DFT results

Task: estimate the DFT (r2SCAN) result for an O atom (bonded to 3 Ga; 3.79 Å from the defect) at interstitial H (charge -1; as a hydroxyl; nearest metals Ga at 2.3 Å, Zn at 2.4 Å, Ga at 2.6 Å, Ga at 3.1 Å and Zn at 3.2 Å) in amorphous GaZnO_x (Ga/Zn = 5/1) (remark: not checked against measurements; a learned potential made the glass; metals trap two of the electrons; without the cell's charged background, about 0.2 eV higher per unit of positive charge; with the core hole its sign may differ).
Answer: initial-state contribution to the O 1s binding energy shift from the average over O atoms in the defect-free film 0.14 eV and initial-state O 1s core-level binding energy shift relative to the same atom in the defect-free structure 0.02 eV

Task: estimate the DFT (r2SCAN) result for an O atom (bonded to 3 In and 1 Zn; 3.13 Å from the defect) at two interstitial H from a split H2 (charge 0; as one H on metal and a hydroxyl; the metals nearest to either H are Zn at 1.6 Å, Zn at 1.9 Å, Ga at 2.3 Å, Zn at 2.5 Å and In at 2.7 Å) in amorphous mixed oxide of indium, gallium and zinc in the atomic proportions 3:1:2 (remark: not checked against measurements; a learned potential made the glass; includes a lasting rearrangement of the glass; with the core hole its sign may differ).
Answer: initial-state contribution to the O 1s binding energy shift from the average over O atoms in the defect-free film -0.16 eV and initial-state O 1s core-level binding energy shift relative to the same atom in the defect-free structure -0.30 eV

Task: estimate the DFT (r2SCAN) result for an O atom (bonded to 4 Zn; 3.35 Å from the defect) at an O vacancy (charge 0; the missing O was bonded to 1 In and 2 Zn; nearest metals Zn at 1.6 Å, Zn at 1.6 Å, In at 1.9 Å, Zn at 3.3 Å and Zn at 3.4 Å) in amorphous In-Zn oxide (In:Zn = 1:2) (remark: not checked against measurements; a learned potential made the glass; with the core hole its sign may differ).
Answer: initial-state contribution to the O 1s binding energy shift from the average over O atoms in the defect-free film 0.14 eV and initial-state O 1s core-level binding energy shift relative to the same atom in the defect-free structure -0.02 eV

Task: estimate the DFT (r2SCAN) result for an O atom (bonded to 3 Ga; 2.69 Å from the defect) at an O vacancy with one H 3.7 Å away (charge -1; as H on metal; the missing O was bonded to 1 In and 2 Ga; the metals nearest to the vacant site are In at 1.5 Å, In at 2.0 Å, In at 2.4 Å, In at 3.3 Å and Ga at 3.3 Å) in amorphous InGaO_x (In/Ga = 1/1) (remark: not checked against measurements; a learned potential made the glass; it may ionize in a larger cell; metals trap two of the electrons, and in HSE06 such forms are almost never as stable as charge +1; without the cell's charged background, about 0.2 eV higher per unit of positive charge; with the core hole its sign may differ).
Answer: initial-state contribution to the O 1s binding energy shift from the average over O atoms in the defect-free film 1.08 eV and initial-state O 1s core-level binding energy shift relative to the same atom in the defect-free structure 0.10 eV

Q: What does DFT (r2SCAN) give for an O atom (bonded to 1 In, 1 Ga and 2 Zn; 3.30 Å from the defect) at an O vacancy (charge 0; the missing O was bonded to 3 In and 1 Zn; nearest metals Zn at 1.5 Å, In at 2.1 Å, In at 2.1 Å, In at 2.6 Å and In at 3.5 Å) in amorphous mixed oxide of indium, gallium and zinc in the atomic proportions 2:1:1 (remark: not checked against measurements; a learned potential made the glass; it may ionize in a larger cell; with the core hole its sign may differ)?
A: The initial-state contribution to the O 1s binding energy shift from the average over O atoms in the defect-free film is -0.13 eV and the initial-state O 1s core-level binding energy shift relative to the same atom in the defect-free structure is -0.03 eV.

Q: What does DFT (r2SCAN) give for an O atom (bonded to 3 In and 1 Zn; 2.99 Å from the defect) at an O vacancy (charge +2; the missing O was bonded to 2 In and 2 Zn; nearest metals In at 2.1 Å, Zn at 2.4 Å, In at 2.5 Å, Zn at 2.7 Å and Zn at 2.9 Å) in amorphous mixed oxide of indium, gallium and zinc in the atomic proportions 5:1:3 (remark: not checked against measurements; a learned potential made the glass; includes a lasting rearrangement of the glass; without the cell's charged background, about 0.2 eV higher per unit of positive charge; with the core hole its sign may differ)?
A: The initial-state contribution to the O 1s binding energy shift from the average over O atoms in the defect-free film is 0.21 eV and the initial-state O 1s core-level binding energy shift relative to the same atom in the defect-free structure is -0.10 eV.

Task: estimate the DFT (r2SCAN) result for an O atom (neighbours Ga at 1.83 Å (which has 4 O), Ga at 1.84 Å (4 O), Ga at 1.93 Å (4 O); 3.35 Å from the defect) at an O vacancy holding one H (charge +1; as H on metal; the missing O was bonded to 1 Ga and 2 Zn; nearest metals Zn at 1.7 Å, Zn at 2.0 Å, Ga at 2.9 Å, Ga at 3.0 Å and Ga at 3.4 Å) in amorphous Ga-Zn oxide (Ga:Zn = 1:1) (remark: not checked against measurements; a learned potential made the glass; without the cell's charged background, about 0.2 eV higher per unit of positive charge; with the core hole its sign may differ).
Answer: initial-state contribution to the O 1s binding energy shift from the average over O atoms in the defect-free film 0.35 eV and initial-state O 1s core-level binding energy shift relative to the same atom in the defect-free structure -0.20 eV

Task: estimate the DFT (r2SCAN) result for an O atom (bonded to 3 Ga; 3.91 Å from the defect) at interstitial H (charge -1; as H on metal; nearest metals Ga at 1.5 Å, In at 2.5 Å, Ga at 2.8 Å, Ga at 2.9 Å and Ga at 3.2 Å) in amorphous InGaO_x (In/Ga = 1/5) (remark: not checked against measurements; a learned potential made the glass; usually not the lowest form at this charge; without the cell's charged background, about 0.2 eV higher per unit of positive charge; with the core hole its sign may differ).
Answer: initial-state contribution to the O 1s binding energy shift from the average over O atoms in the defect-free film 0.46 eV and initial-state O 1s core-level binding energy shift relative to the same atom in the defect-free structure 0.16 eV

Q: What does DFT (r2SCAN) give for an O atom (bonded to 3 Ga; 3.08 Å from the defect) (the lower in shift of 2 such) at an O vacancy holding one H (charge +1; as H on metal; the missing O was bonded to 3 Ga; nearest metals Ga at 1.6 Å, Ga at 2.8 Å, Ga at 3.0 Å, Ga at 3.1 Å and Ga at 3.3 Å) in Ga2O3 (amorphous) (remark: not checked against measurements; a learned potential made the glass; without the cell's charged background, about 0.2 eV higher per unit of positive charge; with the core hole its sign may differ)?
A: The initial-state contribution to the O 1s binding energy shift from the average over O atoms in the defect-free film is 0.20 eV and the initial-state O 1s core-level binding energy shift relative to the same atom in the defect-free structure is 0.12 eV.

Q: What does DFT (r2SCAN) give for an O atom (neighbours Zn at 1.86 Å (which has 4 O), In at 2.09 Å (5 O), In at 2.09 Å (6 O)) in amorphous InZnO_x (In/Zn = 2/1) (quenched structure 6, no defects) (remark: not checked against measurements; a learned potential made the glass)?
A: The initial-state contribution to the O 1s binding energy shift from the average over O atoms in the defect-free film is -0.07 eV.

Task: estimate the DFT (r2SCAN) result for an O atom (bonded to 4 In; 3.75 Å from the defect) at interstitial H (charge -1; as H on metal; nearest metals In at 1.9 Å, In at 2.0 Å, In at 2.9 Å, In at 3.3 Å and In at 3.4 Å) in In2O3 (amorphous) (remark: not checked against measurements; a learned potential made the glass; the structure isn't a minimum in HSE06; usually not the lowest form at this charge; without the cell's charged background, about 0.2 eV higher per unit of positive charge; with the core hole its sign may differ).
Answer: initial-state contribution to the O 1s binding energy shift from the average over O atoms in the defect-free film -0.34 eV and initial-state O 1s core-level binding energy shift relative to the same atom in the defect-free structure -0.19 eV

Task: estimate the DFT (r2SCAN) result for an O atom (bonded to 1 In, 2 Ga and 1 Zn; 3.74 Å from the defect) at an O vacancy holding one H (charge +1; as H on metal; the missing O was bonded to 1 In and 2 Zn; nearest metals Zn at 1.9 Å, In at 1.9 Å, Zn at 1.9 Å, Ga at 3.5 Å and Ga at 3.7 Å) in amorphous mixed oxide of indium, gallium and zinc in the atomic proportions 1:2:1 (remark: not checked against measurements; a learned potential made the glass; includes a lasting rearrangement of the glass; without the cell's charged background, about 0.2 eV higher per unit of positive charge; with the core hole its sign may differ).
Answer: initial-state contribution to the O 1s binding energy shift from the average over O atoms in the defect-free film 0.59 eV and initial-state O 1s core-level binding energy shift relative to the same atom in the defect-free structure 0.01 eV